Calculated properties

According to B3LYP-D4/C-PCM with no outer waters, aqueous-phase [Co(C₂H₃O₂)₃(H₂O)₃]− (octahedral, quartet, ligand bound by 3 carboxyl O; ligand, in any protonation state: acetate) has a shortest bond length from Co to the ligand's carboxyl O of 2.099 Å, a longest bond length from Co to the ligand's carboxyl O of 2.105 Å, a shortest bond length from Co to water of 2.154 Å and a longest bond length from Co to water of 2.159 Å.

According to rev-vdW-DF2, Mo₁ on 3% biaxially strained (tensile) graphene (remark: the same calculation in r2SCAN+rVV10 missed its lab check on metal adatoms; functionals disagree on its spin) has an adsorption energy from the free atom (negative if bound) of -0.932 eV.

According to hybrid DFT (HSE06), the H-Mg pair (Hᵢ–Mg_Ti) in rutile titanium(IV) oxide (charge 0, spin 1/2, about C1 symmetry, nucleus: O with 3 Ti at 1.95 to 1.97 Å, 2.73 Å from the atom with the most spin) (remark: this charge is never the stable one) has an isotropic ¹⁷O hyperfine coupling a of -7.22 MHz, an axial ¹⁷O hyperfine coupling b (A∥ = a + 2b) of -5.10 MHz, a quadrupole coupling eQVzz/h of ¹⁷O of 1.87 MHz, a field-gradient asymmetry η of 0.73, a net spin on the atom (in its Voronoi cell) of 0.028 electrons and a net s spin on the atom (in its PAW sphere) of 0.001 electrons.

According to DFT (r2SCAN), a Zn atom (bonded to 4 O; 2.81 Å from the defect) at interstitial H (charge -1; as a hydroxyl; nearest metals Zn at 2.5 Å, Zn at 2.5 Å, In at 2.7 Å, Zn at 2.7 Å and Zn at 2.8 Å) in amorphous In-Ga-Zn oxide (In:Ga:Zn = 1:1:4) (remark: not checked against measurements; a learned potential made the glass; metals trap two of the electrons, and in HSE06 such forms are almost never as stable as charge +1; includes a lasting rearrangement of the glass; without the cell's charged background, about 0.2 eV higher per unit of positive charge; with the core hole its sign may differ) has an initial-state Zn 1s binding-energy shift (relative to its element's mean in the defect-free film) of -0.16 eV and an initial-state Zn 1s binding-energy shift (relative to the same atom without the defect) of -0.33 eV.